## SrMnOS [Pnma, #62]
DFT-r2SCAN results
electrons per atom (filled shells, Mn 3d): 5.3
band centre from the valence band top (filled shells, Mn 3d): -1.85 eV
electrons per atom (filled shells, O 2p): 5.3
band centre from the valence band top (filled shells, O 2p): -3.27 eV
electrons per atom (filled shells, S 3p): 5.3
band centre from the valence band top (filled shells, S 3p): -2.58 eV

## SrFeF5 [P21/c, #14]
r2SCAN+U results
electrons per atom (filled shells, Fe 3d): 5.5
band centre from the valence band top (filled shells, Fe 3d): -5.11 eV
electrons per atom (filled shells, F 2p): 5.7
band centre from the valence band top (filled shells, F 2p): -2.09 eV

## W5N6 [P63/mcm, #193]
DFT-r2SCAN results
remark: metallic, and in good metals electrons carry most of the heat
bulk over shear modulus: 1.46
longitudinal sound speed: 6.85 km/s
transverse sound speed: 4.10 km/s
mean sound speed: 4.54 km/s
Debye temperature: 617 K
minimum lattice thermal conductivity: 1.7 W/(m K)

## Sc6Cu2Sn [Immm, #71]
DFT-r2SCAN results
net spin moment (with spin-orbit coupling): 0.29 μB per formula unit